Within r²SCAN, Hf$_2$NbCN$_2$ (P$\bar{3}$m1) is found to have an in-plane ρλ product of 8.062 10⁻¹⁶ Ω m², an out-of-plane (c-axis) ρλ product of 15.22 10⁻¹⁶ Ω m², a Voigt-Reuss-Hill Poisson ratio ν$_{VRH}$ of 0.231, an aggregate compressional wave velocity V$_P$ of 6.713 km/s, a speed of sound (shear waves, polycrystal) of 3.971 km/s and a Debye characteristic temperature from elastic data of 578.7 K.